With RPBE, we obtain for a neutral Cd-on-Zn antisite defect in Cd3ZnTe4 (#156) (pure-element reservoirs, 32-atom supercell) (remark: doubtful: it includes the strain energy of another functional's geometry) a formation energy of 0.0 eV.
Calculations on a (11-20) slab of Ga3Al2PAs4 (#160) (6.0 Å thick film) with GGA-PBE yield a surface energy of 0.7 J/m2.
Experimentally, TiO2 (phase not stated) has an electron affinity of 4 eV. With GGA-PBEsol, we obtain for a (001) slab of titanium(IV) oxide(B) (#12) (12.5 Å thick film) an electron affinity of 4.4 eV.
Calculations on Sn substituting for Si in diamond cubic Si (Fd-3m) (1 in 54) with GGA-PBEsol yield a lattice constant a of 5.457 Å, a mean distance from the doped site to its 4 nearest neighbours of 2.518 Å and a change in volume per atom of 1.089 %.